Calculated properties

- antiperovskite Co3InN: DFT (PBE) formation energy -0.02 eV/atom
- Cs2KLiBr4 (P42/mcm): r2SCAN+rVV10 formation energy -1.88 eV/atom
- Ba2MgHgO4 (P4/mmm): r2SCAN+rVV10 formation energy -2.32 eV/atom
- AgCd2F6 (C2/m): DFT (r2SCAN) formation energy -2.09 eV/atom
- Sc3CdN (Pm-3m): DFT (PBE) formation energy -0.99 eV/atom
- MnCo4Ni (P-3m1): DFT (r2SCAN) formation energy -0.04 eV/atom
- CaLu2O4 (Cmcm): DFT (PBE) formation energy -3.31 eV/atom
- Ba2CaMoO6 (C2/m): r2SCAN+U formation energy -2.92 eV/atom
- Li4MoO5 (I4): DFT (r2SCAN) formation energy -2.27 eV/atom
- cobalt digermanide (Cmce): DFT (PBEsol) formation energy -0.24 eV/atom
- VW2GaB4 (Pmmm): DFT (r2SCAN) formation energy -0.35 eV/atom
- Cs2AgCrCl6 (R-3m): DFT (r2SCAN) formation energy -1.72 eV/atom
- Th2MnAl4 (Cmcm): DFT (r2SCAN) formation energy -0.40 eV/atom
- AgMn2GaSe4 (Pmn21): r2SCAN+rVV10 formation energy -0.71 eV/atom
- Cs2AgNiF6 (Cmmm): r2SCAN+U formation energy -2.34 eV/atom
- nickel metaborate (C2): r2SCAN+U formation energy -2.21 eV/atom